Crystal & Space group & System & Method & Remark & Result \\
\hline
Mn$_{3}$Hf$_{2}$Ge & P6$_{3}$/mmc, #194 & - & SevenNet-0 (machine-learned potential) & doubtful: the cell is unstable against strain in DFT & elastic constant C$_{44}$ 47.06 GPa; ν (Hill average) 0.344; longitudinal sound speed in the polycrystalline material 4.339 km/s; polycrystalline shear wave velocity 2.114 km/s; Debye temperature from elastic constants 287.8 K \\
TiHf$_{3}$Te$_{8}$ & R$\bar{3}$m, #166 & 2D sheet, 1 layer & MS-B86bl & doubtful: it includes the strain energy of another functional's geometry & formation energy per atom -0.82 eV per atom \\
kotulskite (PdTe) & - & (10$\bar{1}$0) face, 10.8 Å film & GGA-PBEsol & - & work function φ 4.76 eV \\
RuAsTe & P21/c & - & optB88-vdW & doubtful: it includes the strain energy of another functional's geometry & formation energy per atom -0.27 eV per atom \\
Sn2GeSi & Pm & - & N12 & doubtful: it includes the strain energy of another functional's geometry & formation energy per atom 0.14 eV per atom \\
PtNiHf$_{4}$Si$_{6}$ & Fmm2, #42 & - & HSE & doubtful: it includes the strain energy of another functional's geometry & Hf$_{2}$NiSi$_{3}$–Hf$_{2}$PtSi$_{3}$ mixing energy (Fmmm endmembers as reference) 3.537 meV/atom \\
A15 AuNb$_{3}$ & - & vanadium atom occupying a Nb lattice site, 16.7% V & HSE & - & D(E) averaged from about 0.4 eV below to about 0.4 eV above E$_{F}$ 0.708 states/eV per atom; DOS spin polarization near E$_{F}$ 18.57 %; total spin magnetic moment of the cell 2.275 Bohr magnetons; max. atomic spin moment m$_{s}$ 1.878 Bohr magnetons \\
Sr$_{4}$SbBr$_{5}$ & C2/m, #12 & neutral Br-site vacancy (V$_{\mathrm{Br}}$) (site 3 of 3), 30-atom cell & PBEsol+D3(BJ) & doubtful: a missing or small moment may come from starting with too little spin, or none & computed max. energy gap near E$_{F}$ 1.296 eV; computed HOMO-LUMO energy gap ΔE$_{HL}$ 0.000 eV \\
Al$_{2}$CuRu & Fm$\bar{3}$m, #225 & - & vdW-DF-C09 & doubtful: it includes the strain energy of another functional's geometry & formation energy per atom -0.41 eV per atom \\
GaCa$_{3}$N & Pm$\bar{3}$m, #221 & O atom occupying a N lattice site (O$_{\mathrm{N}}$), 1 in 7 & r²SCAN & doubtful: the average over energy may be far from the value at the Fermi level itself, and can even change the other way & D(E) averaged from about 0.4 eV below to about 0.4 eV above E$_{F}$ 0.620 states/eV per atom \\
Zn$_{2}$ZrSc & - & (010) surface slab, about 14 Å thick ({110} on the underlying cubic axes) & r²SCAN & - & work function φ 4.00 eV \\
CoMo$_{2}$Ti$_{3}$ (101) & P4/mmm, #123 & 11.6 Å film & r²SCAN & - & D(E) averaged from about 0.2 eV below to about 0.2 eV above E$_{F}$ 1.042 states/eV per atom; DOS spin polarization near E$_{F}$ -3.64 %; max. atomic spin moment m$_{s}$ 1.274 Bohr magnetons \\
Ni5Al & P-62m & - & r2SCAN+rVV10 & - & total magnetic moment per atom 0.34 Bohr magnetons per atom \\
ZnCuAgSiTe$_{4}$ & I$\bar{4}$, #82 & Ge atom occupying a Si lattice site (Ge$_{\mathrm{Si}}$), 1 in 4 & GGA-PBEsol & - & substitution energy E$_{sub}$ 0.02 eV \\
α-SrCN$_{2}$ & - & Ba atom occupying a Sr lattice site (Ba$_{\mathrm{Sr}}$), 1 in 8 & HSE & - & substitution energy E$_{sub}$ 0.19 eV \\
PdF$_{4}$ (100) & Fdd2, #43 & 11.5 Å film & r²SCAN & - & computed lowest direct bandgap 0.218 eV \\